Computed values

r2SCAN gives an In atom (bonded to 6 O; 3.75 Å from the defect) at an O vacancy holding two H (charge 0; as two H on metals; the missing O was bonded to 2 In and 1 Ga; nearest metals In at 1.8 Å, Ga at 2.0 Å, In at 2.9 Å, Zn at 3.1 Å and In at 3.3 Å) in amorphous 3:1:1 indium-gallium-zinc oxide (remark: such values missed their lab check, which had only other elements; a learned potential made the glass; includes a lasting rearrangement of the glass) a C_Q (e²qQ/h) of ¹¹⁵In of 137 MHz and a quadrupole asymmetry parameter η of 0.20.

LAK on r²SCAN geometries gives an In atom (bonded to 5 O; 2.48 Å from the defect) at an O vacancy holding one H (charge -1; as H on metal; the missing O was bonded to 4 In; nearest metals In at 2.0 Å, In at 2.0 Å, In at 2.5 Å, In at 2.5 Å and Zn at 3.4 Å) in amorphous 10:1:1 indium-gallium-zinc oxide (remark: such values missed their lab check, which had only other elements; a learned potential made the glass; it may ionize in a larger cell; metals trap two of the electrons, and in HSE06 such forms are almost never as stable as charge +1) a C_Q (e²qQ/h) of ¹¹⁵In of -351 MHz.

r2SCAN gives an In atom (bonded to 6 O; to 5 O without the defect; 3.57 Å from the defect) at an O vacancy with one H 2.8 Å away (charge -1; as H on metal; the missing O was bonded to 2 In and 2 Ga; the metals nearest to the vacant site are In at 1.8 Å, Ga at 1.9 Å, In at 2.2 Å, Ga at 2.5 Å and Ga at 3.6 Å) in a-InGaO (In:Ga = 2:1) (remark: such values missed their lab check, which had only other elements; a learned potential made the glass; metals trap two of the electrons, and in HSE06 such forms are almost never as stable as charge +1; includes a lasting rearrangement of the glass) a C_Q (e²qQ/h) of ¹¹⁵In of -173 MHz and a quadrupole asymmetry parameter η of 0.57.

r²SCAN with semicore states gives an In atom (bonded to 6 O at 2.10 to 2.20 Å) in amorphous 4:1:1 indium-gallium-zinc oxide (no defects, quench #5) (remark: such values missed their lab check, which had only other elements; a learned potential made the glass) a C_Q (e²qQ/h) of ¹¹⁵In of 115 MHz.

LAK on r²SCAN geometries gives an In atom (bonded to 6 O at 2.12 to 2.32 Å) in amorphous 2:3:1 indium-gallium-zinc oxide (no defects, quench #5) (remark: such values missed their lab check, which had only other elements; a learned potential made the glass) a C_Q (e²qQ/h) of ¹¹⁵In of 197 MHz.

LAK on r²SCAN geometries predicts that an In atom (bonded to 5 O at 2.06 to 2.31 Å) in amorphous In-Zn oxide (In:Zn = 1:1) (defect-free, quenched sample 5) (remark: such values missed their lab check, which had only other elements; a learned potential made the glass; the sign means little, as η is near 1) has a C_Q (e²qQ/h) of ¹¹⁵In of 141 MHz.

r2SCAN gives an In atom (bonded to 6 O; 3.50 Å from the defect) at an O vacancy holding two H (charge 0; as two H on metals; the missing O was bonded to 4 In; nearest metals In at 1.9 Å, In at 2.1 Å, In at 2.4 Å, In at 2.6 Å and In at 3.4 Å) in a-InZnO (In:Zn = 2:1) (remark: such values missed their lab check, which had only other elements; a learned potential made the glass; the sign means little, as η is near 1) a C_Q (e²qQ/h) of ¹¹⁵In of 263 MHz and a quadrupole asymmetry parameter η of 0.94.

r²SCAN with semicore states predicts that an In atom (bonded to 6 O at 2.10 to 2.35 Å) in In2O3 (amorphous) (no defects, quench #7) (remark: such values missed their lab check, which had only other elements; a learned potential made the glass) has a C_Q (e²qQ/h) of ¹¹⁵In of -247 MHz.

LAK on r²SCAN geometries predicts that an In atom (bonded to 6 O at 2.09 to 2.23 Å) in amorphous In-Ga-Zn oxide (In:Ga:Zn = 3:2:1) (defect-free, quenched sample 4) (remark: such values missed their lab check, which had only other elements; a learned potential made the glass) has a C_Q (e²qQ/h) of ¹¹⁵In of -176 MHz.

HSE06 on r²SCAN geometries predicts that an In atom (bonded to 6 O; to 5 O without the defect; 3.88 Å from the defect) at interstitial H (charge -1; as H on metal; nearest metals In at 1.8 Å, In at 2.3 Å, Ga at 2.4 Å, Ga at 2.6 Å and Ga at 2.9 Å) in a-InGaO (In:Ga = 3:1) (remark: such values missed their lab check, which had only other elements; a learned potential made the glass; it may ionize in a larger cell; usually not the lowest form at this charge; the sign means little, as η is near 1) has a C_Q (e²qQ/h) of ¹¹⁵In of 197 MHz.

r²SCAN with semicore states predicts that an In atom (bonded to 5 O at 2.05 to 2.38 Å) in a-InZnO (In:Zn = 5:1) (no defects, quench #7) (remark: such values missed their lab check, which had only other elements; a learned potential made the glass) has a C_Q (e²qQ/h) of ¹¹⁵In of -224 MHz.

LAK on r²SCAN geometries gives an In atom (bonded to 5 O; 3.24 Å from the defect) at an O vacancy with one H 2.1 Å away (charge -1; as H on metal; the missing O was bonded to 1 Ga and 3 Zn; the metals nearest to the vacant site are Ga at 1.7 Å, Zn at 1.8 Å, Zn at 2.0 Å, Zn at 2.6 Å and Zn at 2.7 Å) in a-InGaZnO4 (cooling rate 270 K/ps) (remark: such values missed their lab check, which had only other elements; a learned potential made the glass; it may ionize in a larger cell; metals trap two of the electrons, and in HSE06 such forms are almost never as stable as charge +1; includes a lasting rearrangement of the glass) a C_Q (e²qQ/h) of ¹¹⁵In of -140 MHz.

r²SCAN with semicore states gives an In atom (bonded to 5 O at 2.14 to 2.26 Å) in amorphous 2:1:3 indium-gallium-zinc oxide (no defects, quench #4) (remark: such values missed their lab check, which had only other elements; a learned potential made the glass) a C_Q (e²qQ/h) of ¹¹⁵In of -276 MHz.

HSE06 on r²SCAN geometries predicts that an In atom (bonded to 5 O; to 7 O without the defect; 3.69 Å from the defect) at interstitial H (charge -1; as a hydroxyl; nearest metals Ga at 2.3 Å, Zn at 2.4 Å, In at 2.7 Å, Zn at 2.8 Å and In at 2.9 Å) in amorphous In-Ga-Zn oxide (In:Ga:Zn = 5:1:3) (remark: such values missed their lab check, which had only other elements; a learned potential made the glass; it may ionize in a larger cell; metals trap two of the electrons, and in HSE06 such forms are almost never as stable as charge +1; includes a lasting rearrangement of the glass) has a C_Q (e²qQ/h) of ¹¹⁵In of -208 MHz.

r²SCAN with semicore states predicts that an In atom (bonded to 5 O at 2.07 to 2.17 Å) in a-InGaO (In:Ga = 1:1) (no defects, quench #6) (remark: such values missed their lab check, which had only other elements; a learned potential made the glass) has a C_Q (e²qQ/h) of ¹¹⁵In of 258 MHz.

r2SCAN gives an In atom (with a share of the trapped electrons; neighbours O at 2.12, 2.16, 2.30 and 2.32 Å; nearest metal Ga at 2.66 Å; 1.63 Å from the defect) at an O vacancy holding one H (charge -1; as H on metal; the missing O was bonded to 1 In, 1 Ga and 2 Zn; nearest metals In at 1.6 Å, Ga at 1.6 Å, Zn at 2.5 Å, Ga at 2.9 Å and Zn at 2.9 Å) in amorphous 1:1:2 indium-gallium-zinc oxide (remark: such values missed their lab check, which had only other elements; a learned potential made the glass; metals trap two of the electrons, and in HSE06 such forms are almost never as stable as charge +1; the sign means little, as η is near 1) a C_Q (e²qQ/h) of ¹¹⁵In of 196 MHz and a quadrupole asymmetry parameter η of 0.82.